DFT results

formula; symmetry; theory; result; experimental value
(N2H5)(BF4); C2/c; r²SCAN+rVV10 shifted to the HSE06 gap; "long-wavelength index of refraction 1.43; high-frequency relative permittivity 2.04; RI at 589 nm 1.43; birefringence in the long-wavelength limit 0.004; birefringence at 589 nm 0.005; Abbe coefficient 120"; -
monoclinic La3B2N5; No. 14; r²SCAN shifted to the HSE06 gap; "long-wavelength index of refraction 2.54; high-frequency relative permittivity 6.46; RI at 589 nm 2.73; birefringence in the long-wavelength limit 0.057; birefringence at 589 nm 0.088; absorption threshold for vertical transitions at α = 1 μm⁻¹ 2.45 eV"; -
cubic BiCoS; No. 198; r²SCAN shifted to the HSE06 gap; "long-wavelength index of refraction 4.91; high-frequency relative permittivity 24.1; RI at 589 nm 4.29; absorption threshold for vertical transitions at α = 1 μm⁻¹ 1.09 eV; computed optical absorption onset relative to E_g 0.14 eV; absorption threshold for vertical transitions at α = 10 μm⁻¹ 1.22 eV"; -
C12H12N2Te2; P-1; r²SCAN+rVV10 shifted to the HSE06 gap; "long-wavelength index of refraction 2.02; high-frequency relative permittivity 4.08; RI at 589 nm 2.21; birefringence in the long-wavelength limit 0.525; birefringence at 589 nm 0.633; absorption threshold for vertical transitions at α = 1 μm⁻¹ 2.16 eV"; -
monoclinic SrFePuO5; No. 15; r²SCAN+U shifted to the HSE06 gap; "long-wavelength index of refraction 2.07; high-frequency relative permittivity 4.28; RI at 589 nm 2.16; birefringence in the long-wavelength limit 0.057; birefringence at 589 nm 0.104; absorption threshold for vertical transitions at α = 1 μm⁻¹ 2.82 eV"; -
trigonal zinc telluride; No. 164; r²SCAN shifted to the HSE06 gap with spin–orbit coupling; "long-wavelength index of refraction 2.75; high-frequency relative permittivity 7.57; RI at 589 nm 3.04; birefringence in the long-wavelength limit 0.098; birefringence at 589 nm 0.206; absorption threshold for vertical transitions at α = 1 μm⁻¹ 2.39 eV"; "ZnTe (sphalerite, F-43m): electronic permittivity 7.28; ZnTe (zincblende, F-43m): refractive index 2.71 (single crystal, at 5100 nm, wedge exit angles)"
monoclinic HfSnF6; No. 13; r²SCAN+rVV10 shifted to the HSE06 gap; "long-wavelength index of refraction 1.74; high-frequency relative permittivity 3.01; RI at 589 nm 1.76; birefringence in the long-wavelength limit 0.057; birefringence at 589 nm 0.068; Abbe coefficient 37"; -
orthorhombic PbUF6; No. 67; r²SCAN+U shifted to the HSE06 gap; "long-wavelength index of refraction 1.66; high-frequency relative permittivity 2.75; RI at 589 nm 1.68; birefringence in the long-wavelength limit 0.009; birefringence at 589 nm 0.010; Abbe coefficient 48"; -
orthorhombic Mn2O3F; No. 74; r²SCAN+U shifted to the HSE06 gap; "long-wavelength index of refraction 2.62; high-frequency relative permittivity 6.88; RI at 589 nm 3.37; birefringence in the long-wavelength limit 0.186; birefringence at 589 nm 0.581; absorption threshold for vertical transitions at α = 1 μm⁻¹ 1.99 eV"; -
orthorhombic copper germanium selenide; No. 36; r²SCAN shifted to the HSE06 gap; "long-wavelength index of refraction 3.46; high-frequency relative permittivity 12.0; RI at 589 nm 3.22; birefringence in the long-wavelength limit 0.182; birefringence at 589 nm 0.128; absorption threshold for vertical transitions at α = 1 μm⁻¹ 0.79 eV"; Cu2GeSe3 (Imm2): electronic permittivity 12.6 (298 K, infrared reflectivity)
Tl2CrNpO8; Cmmm; r²SCAN shifted to the HSE06 gap; "long-wavelength index of refraction 2.38; high-frequency relative permittivity 5.65; RI at 589 nm 2.51; birefringence in the long-wavelength limit 0.361; birefringence at 589 nm 0.436; absorption threshold for vertical transitions at α = 1 μm⁻¹ 2.77 eV"; -
orthorhombic Ba3MgSn2; No. 72; r²SCAN shifted to the HSE06 gap; "long-wavelength index of refraction 3.96; high-frequency relative permittivity 15.7; RI at 589 nm 3.59; birefringence in the long-wavelength limit 0.435; birefringence at 589 nm 0.569; absorption threshold for vertical transitions at α = 1 μm⁻¹ 0.80 eV"; -